Simulation summary

## Rb3SnBr6 (R-3)
r2SCAN+rVV10 results
hole eff. mass (ab plane): 7.8 m_0
hole effective mass along the c axis: 7.5 m_0

## orthorhombic Ag₂GeS₃ (Imm2, No. 44)
r2SCAN results
hole mass along the a-axis: 0.44 m_0
hole effective mass along the c axis: 2.4 m_0
hole eff. mass (b direction): 3.4 m_0

## hexagonal Rb₄KNaBi₂ (P-6m2, No. 187)
r2SCAN+rVV10 results
hole eff. mass (ab plane): 1.9 m_0
hole effective mass along the c axis: 23 m_0

## delta-RbPbI₃
r2SCAN+rVV10 results
hole effective mass along the c axis: 1.1 m_0
hole eff. mass (b direction): 1.4 m_0
hole mass along the a-axis: 1.5 m_0

## triclinic CoSb₂S₂O₄F₁₂ (P-1, No. 2)
r2SCAN+U+rVV10 results
effective hole mass at 7 degrees from the direction perpendicular to the a–c plane: 48 m_0

## trigonal Ge₂As₂Te₅ (P-3m1, No. 164)
r2SCAN+rVV10 results
hole eff. mass (ab plane): 0.21 m_0
hole effective mass along the c axis: 0.17 m_0

## monoclinic K₃TlPu₂S₆ (C2/m, No. 12)
r2SCAN+rVV10 results
m* of holes at 12° from the a-axis: 1.5 m_0
hole eff. mass (b direction): 2.4 m_0
hole mass 12° off the ab-plane normal: 13 m_0

## hexagonal ScH₂I₃ (P6₃/mmc, No. 194)
r2SCAN+rVV10 results
hole eff. mass (ab plane): 1.0 m_0
hole effective mass along the c axis: 1.6 m_0